DFT results

formula, case, theory, remark, n-SBH shift relative to the undoped interface [eV]
Ge in place of Ga at the interface of Au(001) on GaAs(001), 1.56×10¹⁴ per cm², HSE06, a coarse k-mesh; an idealized interface; the same calculation in r2SCAN failed its lab check on Si and Ge, -0.16
interfacial Se occupying an Ge-or-Si site in the CoSi2(001)/Si0.5Ge0.5(001) contact, 2D concentration of 1.62×10¹⁴ atoms per cm², r²SCAN, a lone dopant may differ; an idealized interface; this method failed its lab check, 0.08